Computed values

At the GLLB-SC level, Ba2CaAs2 (#72) shows a calculated band gap of 1.66 eV. According to DFT (r2SCAN), Hf5RhRu4 (#123) (+2% (001) biaxial strain) has a volume of 17.3 Å³/atom. At the TM level, Nb4Pb4BiSb3 (#107) (remark: doubtful: it includes the strain energy of another functional's geometry) shows an energy of formation of 0.14 eV/atom. At the DFT (PBEsol) level, Sc3Cu4Si4 (Immm) shows a volume of 14.7 Å³/atom. According to DFT (r2SCAN), NbRuCo (P63/mmc) has an energy of formation of -0.18 eV/atom. According to PBEsol+SOC, Fe6SnSi (P4/mmm) (spins alternating (100) planes) has a density of states within about 0.2 eV of the Fermi level of 1.058 states/eV per atom, a largest spin moment on one atom of 2.664 μB, a largest orbital moment on one atom, in size of 0.065 μB and an energy relative to the ferromagnetic start of 91.51 meV per Fe atom. According to HISS, ordered CaNiSi0.75Ge0.25 (#146) (+3% (0001) biaxial strain) has a density of states within about 0.4 eV of the Fermi level of 0.233 states/eV per atom, an energy relative to the unstrained cell of 14.14 meV/atom and a mean in-plane stress, positive in tension of 3.757 GPa. At the hybrid DFT (HSE06) level, K2NiF4-type Ca2GeO4 (#139) (+0.75% (100) biaxial strain) shows an onset of strong absorption (10 per μm) of 6.423 eV, a reflectance at 589 nm of 8.649 %, a refractive index at 589 nm of 1.833, an extinction coefficient at 589 nm of 0.000, a refractive index at 193 nm of 2.202 and an extinction coefficient at 193 nm of 0.151.